First-principles data

1. LuCuSn in P63mc: r2SCAN+SOC (remark: The undoped crystal's own electrons and holes change the coefficient by 10 μV/K or more up to 10²¹ per cm³ at 300 K, up to 10²¹ at 600 K and up to 10²¹ at 900 K, and the second set's often at heavier doping and lower temperature too. Those values, of which some even have their sign reversed, hang on the overlap, and on giving electrons and holes the same relaxation time. r2SCAN can close a real gap. HSE06 gives these bands no gap) intrinsic conductivity per unit relaxation time (σ/τ) at T = 300 K 110 ×10¹⁸ per Ω m s, intrinsic conductivity per unit relaxation time (σ/τ) at T = 600 K 110 ×10¹⁸ per Ω m s, intrinsic conductivity per unit relaxation time (σ/τ) at T = 900 K 110 ×10¹⁸ per Ω m s
2. Sn3SeS3 in P21/m: HSE06+SOC intrinsic conductivity per unit relaxation time (σ/τ) along the best-conducting principal axis at T = 300 K 0.067 ×10¹⁸ per Ω m s, intrinsic conductivity per unit relaxation time (σ/τ) along the best-conducting principal axis at T = 600 K 0.86 ×10¹⁸ per Ω m s, intrinsic conductivity per unit relaxation time (σ/τ) along the best-conducting principal axis at T = 900 K 2.6 ×10¹⁸ per Ω m s, relaxation-time-normalized conductivity at 300 K (undoped, second-highest principal value) 0.037 ×10¹⁸ per Ω m s, relaxation-time-normalized conductivity at 600 K (undoped, second-highest principal value) 0.66 ×10¹⁸ per Ω m s, relaxation-time-normalized conductivity at 900 K (undoped, second-highest principal value) 2.4 ×10¹⁸ per Ω m s
3. Sb2Se2S in R-3m: HSE06+SOC undoped electrical conductivity over relaxation time along the a axis at 300 K 0.014 ×10¹⁸ per Ω m s, undoped electrical conductivity over relaxation time along the a axis at 600 K 0.24 ×10¹⁸ per Ω m s, undoped electrical conductivity over relaxation time along the a axis at 900 K 0.94 ×10¹⁸ per Ω m s, σc/τ (undoped, 300 K) 0.012 ×10¹⁸ per Ω m s, σc/τ (undoped, 600 K) 0.16 ×10¹⁸ per Ω m s, σc/τ (undoped, 900 K) 0.52 ×10¹⁸ per Ω m s
4. Hg3AsS4Cl in P63mc: r2SCAN+SOC intrinsic conductivity per unit relaxation time (σ/τ) at T = 900 K 0.00023 ×10¹⁸ per Ω m s
5. Sn2O3 in C2/m: r2SCAN+SOC intrinsic conductivity per unit relaxation time (σ/τ) at T = 900 K 0.00096 ×10¹⁸ per Ω m s
6. ScInS2 in R-3m: r2SCAN+SOC (remark: The undoped crystal's own electrons and holes change the coefficient by 10 μV/K or more up to 10¹⁸ per cm³ at 600 K and up to 10¹⁹ at 900 K, and the second set's often at heavier doping and lower temperature too. Those values hang on the gap, and on giving electrons and holes the same relaxation time. r2SCAN usually makes a gap too narrow. HSE06 gives these bands a gap of 0.82 eV) undoped electrical conductivity over relaxation time along the a axis at 300 K 1.2e-05 ×10¹⁸ per Ω m s, undoped electrical conductivity over relaxation time along the a axis at 600 K 0.013 ×10¹⁸ per Ω m s, undoped electrical conductivity over relaxation time along the a axis at 900 K 0.17 ×10¹⁸ per Ω m s, σc/τ (undoped, 300 K) 3.6e-05 ×10¹⁸ per Ω m s, σc/τ (undoped, 600 K) 0.035 ×10¹⁸ per Ω m s, σc/τ (undoped, 900 K) 0.43 ×10¹⁸ per Ω m s
7. Ba2Sn in Pnma: r2SCAN+SOC (remark: The undoped crystal's own electrons and holes change the coefficient by 10 μV/K or more up to 10¹⁹ per cm³ at 600 K and up to 10²⁰ at 900 K, and the second set's often at heavier doping and lower temperature too. Those values, of which some even have their sign reversed, hang on the gap, and on giving electrons and holes the same relaxation time. r2SCAN usually makes a gap too narrow. HSE06 gives these bands a gap of 0.38 eV) σc/τ (undoped, 300 K) 0.0043 ×10¹⁸ per Ω m s, σc/τ (undoped, 600 K) 0.14 ×10¹⁸ per Ω m s, σc/τ (undoped, 900 K) 0.64 ×10¹⁸ per Ω m s
8. Al2Te5 in C2/m: r2SCAN+SOC (remark: The undoped crystal's own electrons and holes change the coefficient by 10 μV/K or more up to 10¹⁸ per cm³ at 900 K, and the second set's often at heavier doping and lower temperature too. Those values hang on the gap, and on giving electrons and holes the same relaxation time. r2SCAN usually makes a gap too narrow. HSE06 gives these bands a gap of 1.38 eV) intrinsic conductivity per unit relaxation time (σ/τ) at T = 600 K 0.00011 ×10¹⁸ per Ω m s, intrinsic conductivity per unit relaxation time (σ/τ) at T = 900 K 0.0080 ×10¹⁸ per Ω m s